| compound | space group | case | functional | remark | result |
|---|---|---|---|---|---|
| hafnium niobium nitride HfNbN | P4/nmm, #129 | using the TaNbN cell parameters | DFT-r2SCAN | - | resistivity times mean free path, ρλ (along c) 17.01 10⁻¹⁶ Ω m² |
| rock-salt HfC | - | -1% (001) biaxial strain | DFT-PBEsol | - | resistivity times mean free path, ρλ (along c) 26.91 10⁻¹⁶ Ω m²; energy relative to the unstrained cell 4.707 meV/atom; mean in-plane stress, positive in tension -6.352 GPa |
| LaAl2As2 | P-3m1 | - | DFT-r2SCAN | - | resistivity times mean free path, ρλ (along c) 17.59 10⁻¹⁶ Ω m² |
| zirconium molybdenum carbide ZrMoC$_{2}$ | P$\bar{6}$m2, #187 | - | DFT-r2SCAN | - | resistivity times mean free path, ρλ (along c) 18.69 10⁻¹⁶ Ω m² |
| tantalum titanium carbide Ta$_{2}$TiC$_{3}$ | I4/mmm, #139 | - | DFT-PBEsol | - | resistivity times mean free path, ρλ (along c) 8.403 10⁻¹⁶ Ω m² |
| nickeline (NiAs) | P63/mmc | at 10 GPa | DFT-PBEsol | - | resistivity times mean free path, ρλ (along c) 7.539 10⁻¹⁶ Ω m² |
| hexagonal ReB$_{2}$ | P6$_{3}$/mmc, #194 | uniaxial [0001] strain of -1% | DFT-PBEsol | - | resistivity times mean free path, ρλ (along c) 6.326 10⁻¹⁶ Ω m²; energy relative to the unstrained cell 3.020 meV/atom; uniaxial stress, positive in tension -10.72 GPa |
| Ti$_{2}$VCN$_{2}$ | I4mm, #107 | - | DFT-r2SCAN | - | resistivity times mean free path, ρλ (along c) 20.31 10⁻¹⁶ Ω m² |
| W$_{2}$NbCN$_{2}$ | P3m1, #156 | - | DFT-r2SCAN | - | resistivity times mean free path, ρλ (along c) 17.82 10⁻¹⁶ Ω m² |
| titanium tungsten germanide TiWGe$_{2}$ | P4mm, #99 | - | DFT-PBEsol | doubtful | resistivity times mean free path, ρλ (along c) 25.60 10⁻¹⁶ Ω m² |
| TiNb$_{2}$CN$_{2}$ | P$\bar{6}$m2, #187 | - | DFT-PBEsol | - | resistivity times mean free path, ρλ (along c) 12.33 10⁻¹⁶ Ω m²; Poisson's ratio (Hill average) 0.263; longitudinal speed of sound in a polycrystal 8.504 km/s; transverse speed of sound in a polycrystal 4.825 km/s; elastic Debye temperature 729.3 K |
| titanium germanide TiGe | P6$_{3}$/mmc, #194 | - | DFT-r2SCAN | - | resistivity times mean free path, ρλ (along c) 32.16 10⁻¹⁶ Ω m² |